{"compound": "alpha-calcium fluoride", "system": "Si(F) center", "method": "DFT (r2SCAN)", "distance from the Si atom to its nearest neighbour, F (charge +1) [Å]": 1.85, "displacement of the Si atom from the lattice site (charge +1) [Å]": 1.86, "distance from the Si atom to its nearest neighbour, F (charge 0) [Å]": 2.15, "displacement of the Si atom from the lattice site (charge 0) [Å]": 1.49, "distance from the Si atom to its nearest neighbour, Ca (charge -1) [Å]": 2.56, "displacement of the Si atom from the lattice site (charge -1) [Å]": 0.75}
{"compound": "AlN (aluminum nitride)", "system": "substitutional vanadium impurity at the Al site, in the q = +2 charge state", "method": "DFT-PBEsol", "on-site force constant of V (softest direction) [eV/Å²]": 31.4, "on-site force constant of V (intermediate direction) [eV/Å²]": 37.2, "on-site force constant of V (stiffest direction) [eV/Å²]": 37.2}